DFT results

[HSE06+D3(BJ)//r2SCAN+rVV10] 2-atom Bi nanocluster on the CH3-capped Si(111) surface, one CH3 per top Si atom, most stable cluster geometry obtained, surface reaction not included (remark: the same calculation in r2SCAN+rVV10 missed its lab check): cluster binding energy per atom vs. separated adatoms on the surface (positive = bound) = 1.13 eV, detachment energy of one atom to an isolated adatom = 2.26 eV, E_b/n relative to isolated gas-phase atoms (positive = bound) = 1.37 eV